DFT results

Q: What does r²SCAN give for a (111)-oriented surface of Ca9Y2O12 (#12) (remark: may be polar)?
A: The surface energy is 1.20 J/m2.

Task: estimate the r²SCAN result for a (110)-oriented surface of sodalite-type silicon(IV) oxide.
Answer: surface energy 0.50 J/m2
As measured, SiO2 (amorphous) has a mean surface energy of 0.27 J/m² (surface enthalpy).

Task: estimate the r²SCAN result for the (100) surface of Ca8Hf3GeO16 (P21/m).
Answer: surface energy 1.17 J/m2

Q: What does r²SCAN give for a (301)-oriented surface of Ti3BO (#62)?
A: The surface energy is 2.55 J/m2.

Q: What does r²SCAN give for a (001)-oriented surface of BaAu2SnSe4 (#114)?
A: The surface energy is 0.20 J/m2.

Task: estimate the r²SCAN+rVV10 result for the (010) surface of Ca3Mg5F16 (P2/c).
Answer: surface energy 0.96 J/m2

Task: estimate the r²SCAN+rVV10 result for a (010)-oriented surface of LiLu2CuSe4 (#6).
Answer: surface energy 0.82 J/m2

Task: estimate the r²SCAN result for a (07-72)-oriented surface of ScTi6Ru7 (#148).
Answer: surface energy 2.87 J/m2

Q: What does r²SCAN+rVV10 give for the (211) surface of Zr15Ag2Hg2Sn (P42/m)?
A: The surface energy is 2.01 J/m2.

Task: estimate the r²SCAN result for a (001)-oriented surface of Nb3Mo3Hg (#129).
Answer: surface energy 0.57 J/m2

Task: estimate the r²SCAN result for the (10-10) surface of Pd20In4B3 (P-3m1).
Answer: surface energy 1.50 J/m2

Task: estimate the r²SCAN+rVV10 result for a (211)-oriented surface of RuSbI (#198) (remark: may be polar).
Answer: surface energy 1.11 J/m2

Q: What does r²SCAN give for a (001)-oriented surface of LiLuHf4Zr15O39 (#1)?
A: The surface energy is 1.26 J/m2.

Q: What does r²SCAN give for a (0001)-oriented surface of CaRh3Te6 (#162)?
A: The surface energy is 0.38 J/m2.

Task: estimate the r²SCAN result for a (10-12)-oriented surface of FeTa2N3 (#194).
Answer: surface energy 2.31 J/m2

Q: What does r²SCAN give for a (0001)-oriented surface of Lu2CuGa3 (#156)?
A: The surface energy is 1.42 J/m2.

Q: What does r²SCAN give for a (11-20)-oriented surface of Y7CdGa16 (#191)?
A: The surface energy is 1.25 J/m2.

Q: What does r²SCAN give for the (010) surface of Hf3SnO7 (Pca21)?
A: The surface energy is 0.11 J/m2.

Q: What does r²SCAN give for a (211)-oriented surface of LuSc2WRu4 (#139)?
A: The surface energy is 2.30 J/m2.

Task: estimate the r²SCAN+rVV10 result for a (100)-oriented surface of Ba2CaB2N4 (#12).
Answer: surface energy 1.16 J/m2

Task: estimate the r²SCAN result for a (100)-oriented surface of SnSi9 (#13) (remark: may be polar).
Answer: surface energy 1.40 J/m2

Task: estimate the r²SCAN+rVV10 result for a (110)-oriented surface of Y2C2Te (#141).
Answer: surface energy 0.72 J/m2

Task: estimate the r²SCAN result for a (001)-oriented surface of La8PtUTa6O32 (#1) (remark: may be polar).
Answer: surface energy 1.08 J/m2

Task: estimate the r²SCAN result for the (131) surface of Hf3Ni2Si3 (Cmcm) (no spin).
Answer: surface energy 2.12 J/m2